Crystal  Case  Theory  Remark  Energy of the conduction valley at 0.21 of the way from Γ to Z relative to the band edge (undoped host) [eV]  Change on doping in the energy of the conduction valley at 0.21 of the way from Γ to Z relative to the band edge [eV]  Energy of the conduction valley at R relative to the band edge (undoped host) [eV]  Change on doping in the energy of the conduction valley at R relative to the band edge [eV]
InAlP2 (P-4m2) with Te on 1.56% of the P sites (3.4×10²⁰ cm⁻³)  ordered alloy, periodic array of neutral dopants, at the undoped r2SCAN lattice, no spin-orbit coupling  TASK on r²SCAN geometries  not checked against measurements  0.109  0.014  0.103  0.018